## Hf0.5Zr0.5O2 in the tetragonal P42/nmc phase with 3.12% calcium and 6.25% tantalum substitution on the cation sublattice, cell and ions relaxed to zero stress, single Zr15Hf14Ta2CaO64 SQS cell
r²SCAN+rVV10 results
remark: the tetragonal cell is distorted, and is tetragonal only on average
mean Born effective charge of Ta: 6.29 e
mean Born effective charge of Hf: 5.31 e
mean Born effective charge of Zr: 5.39 e
mean Born effective charge of Ca: 2.51 e
mean Born effective charge of O: -2.66 e